compound & case & functional & remark & ΔE$_{rxn}$ for the ligand-uptake step [eV] \\
\hline
bare monoclinic ZrO2(-111) & reaction Zr(SCH3)2* + CH3SH(g) → Zr(SCH3)3* + H* (on O) at a top Zr atom (originally bonded to 6 O), 1.33 nm² cell & RPBE//r2SCAN+rVV10 & not checked against measurements; a state may be metastable & 1.18 \\
(001)-oriented SnF$_4$ surface & reaction Sn* + F* + C2H6(g) → Sn(C2H5)* + HF(g) at a top Sn atom (originally bonded to 6 F), in-plane supercell area: 1.65 nm2 & rev-vdW-DF2//r2SCAN+rVV10 & not checked against measurements & -0.13 \\
ScF3(100) at its sixfold site & reaction Sc(NH3)* + NH3(g) → Sc(NH3)2* at a top Sc atom (originally bonded to 6 F), 1.62 nm² cell & HSE06-D3(BJ)//r2SCAN+rVV10 & not checked against measurements; a state may be metastable & -0.32 \\
($\bar{1}$11)-oriented HfF$_4$ surface & reaction Hf(hfac)* + F* + Hhfac(g) → Hf(hfac)2* + HF(g) at a top Hf atom (originally bonded to 6 F), in-plane supercell area: 1.78 nm2 & ωB97M-V//r2SCAN+rVV10 & not checked against measurements & -0.48 \\